Formula  Symmetry  Case  Method  Remark  Result
monoclinic ZrO2  -  Se(O), charge -1, spin 1/2, on the O site with 3 Zr at a mean 2.09 Å, about C1 symmetry, nucleus: Zr with 6 O at 2.14 to 2.27 Å and 1 Se at 2.49 Å, with the most spin  r2SCAN on HSE06 geometries  -  ∫(ρ↑ − ρ↓) dV over the atom's Voronoi cell 0.338 electrons
monoclinic HfO2  P21/c  Rh on Hf's site, charge -2, spin 1/2, about C1 symmetry, nucleus: Rh with 5 O at 2.02 to 2.20 Å, part of the defect and with the most spin  PBEsol on HSE06 geometries  -  ∫(ρ↑ − ρ↓) dV over the atom's Voronoi cell 0.749 electrons
Si2N2O  Cmc21  P on Si's site next to P on Si's site, charge -1, spin 1/2, about C1 symmetry, nucleus: Si with 1 O at 1.62 Å and 3 N at 1.71 to 1.74 Å, 2.63 Å from the atom with the most spin  PBEsol on HSE06 geometries  this charge is never the stable one  ∫(ρ↑ − ρ↓) dV over the atom's Voronoi cell 0.021 electrons
4H-SiC  P63mc  vanadium (V, which isn't a vacancy) on Si's site, 4H polytype, charge -1, spin 1, on the quasi-cubic site of Si, about C3v symmetry, nucleus: C with 3 Si at 1.85 Å and 1 V at 2.06 Å, 2.06 Å from the atom with the most spin  r2SCAN on HSE06 geometries  -  ∫(ρ↑ − ρ↓) dV over the atom's Voronoi cell 0.006 electrons
hexagonal La2O3  P-3m1, no. 164  Hf(La)–v(La) center, charge -3, spin 1/2, about C1 symmetry, nucleus: La with 7 O at 2.32 to 2.76 Å, 6.77 Å from the atom with the most spin  HSE  not fully relaxed; probably depends on the cell's size  ∫(ρ↑ − ρ↓) dV over the atom's Voronoi cell 0.005 electrons; integrated d spin density inside the atomic PAW sphere 0.003 electrons; f-electron spin density integrated over the atomic PAW sphere 0.002 electrons
C  Fd-3m, no. 227  Mg(C)–S(C) center, charge -1, spin 1/2, about Cs symmetry, nucleus: C with 4 C at 1.53 to 1.55 Å, 2.52 Å from the atom with the most spin, mean of 2 alike  r2SCAN on HSE06 geometries  this charge is never the stable one; probably depends on the cell's size  ∫(ρ↑ − ρ↓) dV over the atom's Voronoi cell 0.017 electrons
alpha-Al2O3  R-3c, no. 167  Pt(Al), charge 0, spin 1/2, about C1 symmetry, nucleus: Pt with 6 O at 2.00 to 2.19 Å, part of the defect and with the most spin  HSE  -  ∫(ρ↑ − ρ↓) dV over the atom's Voronoi cell 0.620 electrons; atomic s spin population ρ_s (PAW sphere) 0.005 electrons; integrated d spin density inside the atomic PAW sphere 0.619 electrons
HfZrO4  Pc, no. 7  Sr(Hf)–W(Hf) center, polar orthorhombic phase, Hf and Zr in alternate (001) planes, charge +1, spin 1/2, about C1 symmetry, nucleus: W with 7 O at 1.77 to 2.30 Å, part of the defect, 3.77 Å from the atom with the most spin  PBEsol on HSE06 geometries  this charge is never the stable one  ∫(ρ↑ − ρ↓) dV over the atom's Voronoi cell -0.001 electrons
ZB InP  -  Mg(In)–v(P) center, charge +1, spin 1/2, about C3v symmetry, nucleus: P with 4 In at 2.52 to 2.59 Å, 2.52 Å from the atom with the most spin, mean of 3 alike  DD-PBE0 on HSE06 geometries  this charge is never the stable one  ∫(ρ↑ − ρ↓) dV over the atom's Voronoi cell 0.029 electrons
zinc-blende GaP  F-43m  Cu on Ga's site, charge -1, spin 1/2, about C1 symmetry, nucleus: P with 1 Cu at 2.30 Å and 3 Ga at 2.34 to 2.36 Å, 2.3 Å from the atom with the most spin  DD-PBE0 on HSE06 geometries  -  ∫(ρ↑ − ρ↓) dV over the atom's Voronoi cell 0.202 electrons
zinc blende SiGe  -  Au(Si), an ordered alloy, charge +1, spin 1, about C1 symmetry, nucleus: Si with 4 Ge at 2.38 to 2.41 Å, 3.96 Å from the atom with the most spin, mean of 2 alike  PBEsol on HSE06 geometries  the ground state is unsure  ∫(ρ↑ − ρ↓) dV over the atom's Voronoi cell 0.037 electrons
diamond cubic Si  Fd-3m, no. 227  Rh(i), charge +1, spin 1, about Td symmetry, nucleus: Si with 4 Si at 2.35 to 2.36 Å, 4.54 Å from the atom with the most spin, mean of 12 alike  DD-PBE0 on HSE06 geometries  -  ∫(ρ↑ − ρ↓) dV over the atom's Voronoi cell 0.021 electrons
ZrSiO4  I41/amd  F on O's site next to N on O's site, charge -1, spin 1/2, about Cs symmetry, nucleus: Si with 4 O at 1.61 to 1.63 Å, 3.67 Å from the atom with the most spin, mean of 2 alike  r2SCAN on HSE06 geometries  this charge is never the stable one  ∫(ρ↑ − ρ↓) dV over the atom's Voronoi cell 0.006 electrons
HfSiO4  I4_1/amd, no. 141  Ti(Hf)–v(O) center, charge -2, spin 1, about Cs symmetry, nucleus: Si with 4 O at 1.58 to 1.65 Å, 3.16 Å from the atom with the most spin  DD-PBE0 on HSE06 geometries  -  ∫(ρ↑ − ρ↓) dV over the atom's Voronoi cell 0.004 electrons
cubic Y2O3  Ia-3  F on O's site next to Hf on Y's site, charge -2, spin 1, on the Y site with 6 O at a mean 2.28 Å, about C1 symmetry, nucleus: Y with 5 O at 2.23 to 2.38 Å, with the most spin  r2SCAN on HSE06 geometries  -  ∫(ρ↑ − ρ↓) dV over the atom's Voronoi cell 0.223 electrons
rutile SnO2  P42/mnm  Ir on Sn's site, charge +1, spin 1, about D2h symmetry, nucleus: Ir with 6 O at 1.94 to 1.97 Å, part of the defect and with the most spin  PBEsol on HSE06 geometries  -  ∫(ρ↑ − ρ↓) dV over the atom's Voronoi cell 1.040 electrons